Computed values

We ran r2SCAN+rVV10 on PuBa3Se7 in Imm2 and found that its effective density of valence states at 300 K is 2.1e+19 per cm³, its distance to the next valence band of its spin is 0.10 eV and its distance to the valence top of the other spin is 0.18 eV.
We ran r2SCAN+U+rVV10 on RhCoRbCl6 in C2 and found that its effective density of valence states at 300 K is 2.4e+20 per cm³, its distance to the next valence band of its spin is 0.02 eV and its distance to the valence top of the other spin is 0.04 eV.
When UAc3Tl3S8 in R-3m is calculated with r2SCAN+rVV10, the effective density of valence states at 300 K is 4.9e+19 per cm³, the distance to the next valence band of its spin is 0.25 eV and the distance to the valence top of the other spin is 0.89 eV.
We ran r2SCAN+U on SrCrF6 in R-3 and found that its effective density of valence states at 300 K is 1e+21 per cm³, its distance to the next valence band of its spin is 0.00 eV and its distance to the valence top of the other spin is 1.60 eV.